Formula & Symmetry & Theory & Result \\
\hline
Cu12Sb3AsS16 & Amm2 & DFT-r2SCAN & occupied As 4s band center relative to the Fermi level -13.04 eV; arsenic 4p occupation number per atom 2.7; sulfur 3p occupation number per atom 4.8; occupied S 3p band center relative to the Fermi level -4.44 eV \\
La2RhBi4 & P-4m2 & r2SCAN+rVV10 & occupied Bi 6s band center relative to the Fermi level -10.66 eV; bismuth 6p occupation number per atom 3.3; occupied Bi 6p band center relative to the Fermi level -2.24 eV \\